We ran PBEsol on ordered Ga0.75Al0.25N (space group Pm) and found that its mean nearest-neighbour (NN) distance of gallium for a coordination number of 4 is 1.947 Å.